r2SCAN run on TaAsO5, (100) film, slab thickness of about 10 Å, indexed in the ordered cell, O atoms nearest the surface replaced with S finished: electron affinity = 4.8 eV
r2SCAN run on TaW3Mo4(010) surface in Immm, no. 71, d_slab = 4.5 Å finished: WF = 4.6 eV
LDA run on Sc7BiTe2Se2 in P1, no. 1, two widely spaced dopants (remark: doubtful: it includes the strain energy of another functional's geometry) finished: energy of the pair relative to the two isolated defects = -2.156 eV
PET-MAD-S 1.6 (machine-learned potential) run on MgY3Pd2CuAl2 in Amm2, (010) surface, 18.5 Å film finished: surface energy per unit area = 1.5 J/m²
r2SCAN run on ordered Hg0.4Zn0.6S0.8Se0.2(100) surface in I-4m2, no. 119, d_slab = 3.9 Å finished: IP = 5.8 eV
N12 run on Hf3RuZn2(110) surface in P4/mmm, no. 123, d_slab = 6.9 Å (remark: doubtful: it includes the strain energy of another functional's geometry) finished: surface energy per unit area = 2.0 J/m²
r2SCAN run on Lu2O2Se(11-20) surface in P63/mmc, no. 194, d_slab = 3.7 Å finished: electron affinity = 3.1 eV
r2SCAN run on CaPd2O4 in I41/a, neutral Ca vacancy, 28-atom cell, from the pure elements finished: E_form = 9.7 eV
mBEEF run on Mg2PdAl in P63/mmc, (0001) surface, 12.9 Å film (remark: doubtful: it includes the strain energy of another functional's geometry) finished: surface energy per unit area = 0.9 J/m²
PBEsol run on Sr5Ta2Sb2O15 in P3m1, no. 156 (remark: doubtful: the cell and its end members may not have kept one structure) finished: mixing enthalpy with respect to P-3m1 Sr5Ta4O15 and P-3m1 Sr5Sb4O15 = -13.49 meV per atom
HSE06 run on Sc4As3Te in P63/mmc finished: bulk modulus B_0 = 87 GPa
r2SCAN run on TaIr2Cu in P4/mmm, no. 123, hafnium replacing tantalum (Hf(Ta)), substitution level 1/8 finished: a-axis length = 4.002 Å, unit-cell parameter c = 3.599 Å, mean dopant–neighbour distance over the 12 closest atoms = 2.766 Å, relative change in volume per atom = 0.419 %
HISS run on AgSnMnTe3(100) surface in P21/m, no. 11, d_slab = 15.1 Å finished: calculated band-gap energy = 0.0 eV
r2SCAN run on Ag5Cu2(11-20) surface in R-3m, no. 166, d_slab = 4.2 Å finished: average nearest-neighbor distance = 2.655 Å, film thickness measured between the outermost atomic centers = 2.843 Å, shortest nearest-neighbor distance = 2.323 Å
PBEsol run on Sr4IrRuO8 in Cmmm, no. 65 finished: N(E) within ~0.4 eV of E_F = 0.406 states/eV per atom, spin polarization P close to the Fermi level = -3.23 %, largest atomic spin magnetic moment = 0.761 Bohr magnetons
TM run on Co2Ga3 in P-3m1, neutral Ga interstitial, 30-atom cell, Ga-rich (remark: doubtful: it includes the strain energy of another functional's geometry) finished: E_form = -0.4 eV
HSE06 run on Mo2AsS2(010) surface in P21/m, no. 11, d_slab = 7.9 Å finished: N(E) within ~0.2 eV of E_F = 0.225 states/eV per atom
PBEsol run on KMnF2Cl2 in C2/m, no. 12, neutral missing fluorine atom (v(F)), simulation box of 24 atoms (remark: not the ground state) finished: net μ_spin per cell = 17 Bohr magnetons, largest atomic spin magnetic moment = 3.965 Bohr magnetons
vdW-DF-C09 run on RuCoNiAl, (100) film, around 7 Å in thickness finished: N(E) within ~0.2 eV of E_F = 1.352 states/eV per atom, spin polarization P close to the Fermi level = -32.91 %, largest atomic spin magnetic moment = 1.336 Bohr magnetons
PBEsol run on AgInSSe in I212121, no. 24, zirconium replacing indium (Zr(In)), substitution level 1/8 finished: calculated widest band gap in the vicinity of the Fermi level = 0.373 eV, calculated ε(lowest unoccupied) − ε(highest occupied) = 0.000 eV
r2SCAN+SOC run on SrPd2Si2 in I4/mmm, (100) surface, 6.4 Å film (remark: doubtful: it includes the strain energy of another functional's geometry) finished: surface energy per unit area = 1.1 J/m²
r2SCAN run on PtNi2B in Cmcm, no. 63, neutral missing nickel atom (v(Ni)), simulation box of 24 atoms finished: mean outward relaxation of the nearest neighbours around the defect = -0.012 Å, maximum atomic displacement in the host lattice = 0.141 Å
LDA run on CoSn4 in Ccce, (010) surface, 17.2 Å film finished: WF = 4.3 eV
PBEsol run on Heusler LiNi2Ge, manganese replacing nickel (Mn(Ni)), substitution level 1/16 finished: N(E) within ~0.4 eV of E_F = 0.602 states/eV per atom, spin polarization P close to the Fermi level = -6.75 %, net μ_spin per cell = 3.91 Bohr magnetons, largest atomic spin magnetic moment = 2.833 Bohr magnetons